With r2SCAN+rVV10, we obtain for Bi2 Cl1 F3 O1 (P-1) a volumetric mass density of 7.69 g/cm³ and an atomization energy per atom of 3.82 eV per atom.
Calculations on Au1 Na1 S1 (Cmme) with r2SCAN+rVV10 yield a volumetric mass density of 6.04 g/cm³ and an atomization energy per atom of 3.40 eV per atom.
Experiment gives FeSi (cubic, P213) a density of 6.1 g/cm³ (298 K). Calculations on FeSi (iron monosilicide) (P6/mmm) with DFT (r2SCAN) yield a volumetric mass density of 5.38 g/cm³, an atomization energy per atom of 4.81 eV per atom and a DOS at the Fermi level of 0.496 per eV per atom.
Calculations on Cu3 Fe5 O12 (Im-3) with r2SCAN+U yield a volumetric mass density of 5.61 g/cm³, a formation energy ΔE$_{cp}$ relative to the most competing phases of 165 meV per atom and a DOS at the Fermi level of 0.23 per eV per atom.
With r2SCAN+rVV10, we obtain for Ca4 O6 Pt1 (R-3c) a volumetric mass density of 5.40 g/cm³, a formation energy ΔE$_{cp}$ relative to the most competing phases of -5 meV per atom and an atomization energy per atom of 5.55 eV per atom.
Calculations on B1 In1 S3 (R-3c) with DFT (r2SCAN) yield a volumetric mass density of 3.74 g/cm³, a formation energy ΔE$_{cp}$ relative to the most competing phases of 78 meV per atom and an atomization energy per atom of 4.04 eV per atom.
With r2SCAN+rVV10, we obtain for I6 Ti1 Zr2 (P-1) a volumetric mass density of 5.43 g/cm³, a formation energy ΔE$_{cp}$ relative to the most competing phases of 77 meV per atom and an atomization energy per atom of 3.77 eV per atom.
With r2SCAN+rVV10, we obtain for Cs3Au3P2 (R-3m) a volumetric mass density of 6.99 g/cm³, a formation energy ΔE$_{cp}$ relative to the most competing phases of -64 meV per atom and an atomization energy per atom of 3.21 eV per atom.
With r2SCAN+U, we obtain for Cr3 Li3 Ni2 O8 (F222) a volumetric mass density of 5.00 g/cm³ and a formation energy ΔE$_{cp}$ relative to the most competing phases of 17 meV per atom.
With r2SCAN+U, we obtain for B2 Cr1 Na1 O5 (P-1) a volumetric mass density of 3.20 g/cm³ and a formation energy ΔE$_{cp}$ relative to the most competing phases of 108 meV per atom.
Calculations on antiperovskite Ca3BiN (Pm-3m) with DFT (r2SCAN) yield a volumetric mass density of 4.89 g/cm³ and an atomization energy per atom of 3.88 eV per atom.
With DFT (r2SCAN), we obtain for Lu6 Ni16 Si7 (Fm-3m) a volumetric mass density of 9.46 g/cm³, a formation energy ΔE$_{cp}$ relative to the most competing phases of -13 meV per atom, an atomization energy per atom of 5.31 eV per atom and a DOS at the Fermi level of 0.62 per eV per atom.